Computed values

Compound	Space group	Functional	Remark	Formation energy [eV per atom]	measured
Ta2Pt3	I4/mmm	RPA@r2SCAN	doubtful: it includes the strain energy of another functional's geometry	-0.65	-
Al2C	P6_3/mmc	SevenNet-0 (machine-learned potential)	-	0.07	-
Nb2WZn	P4/mmm	PET-OMat-S (machine-learned potential)	-	0.00	-
InAg2Sb	R-3m	r²SCAN	-	0.13	-
Ta4CuGa	I422	HSE06	-	-0.14	-
zinc-blende mercury(II) telluride	-	PET-OMat-S (machine-learned potential)	-	-0.16	formation enthalpy = -33.9 kJ/mol (298 K)
LiCuSe	F-43m	RPA@r2SCAN	-	-0.82	-
Y2Sc4In2PN	I4/mmm	r²SCAN	-	-1.06	-
TaGeSi	Cmmm	PBEsol	-	-0.37	-
K2ScInI4Br2	P-1	SevenNet-l3i5 (machine-learned potential)	-	-1.42	-
orthorhombic copper metagermanate	-	LDA	not the ground state; doubtful: it includes the strain energy of another functional's geometry	-1.40	-
Zn2SiO4	I-42m	rSCAN	doubtful: it includes the strain energy of another functional's geometry	-2.27	Zn2SiO4 (R-3): formation enthalpy = -1643.1 kJ/mol (298 K)